DFT results

Within PBEsol on HSE06 geometries, the Nb–O complex (Nb_Zr–O_i) in m-zirconium(IV) oxide (charge -2, spin 1/2, about C1 symmetry, nucleus: Nb with 8 O at 2.04 to 2.39 Å, part of the defect and with the most spin) (remark: transition-metal guests' couplings missed their lab check; much of the isotropic part may be the PAW potential's error; the PAW potential put a test molecule's isotropic part far off; the orbital term is left out, and may be large) is found to have a ⁹³Nb isotropic hyperfine coupling constant of -136 MHz.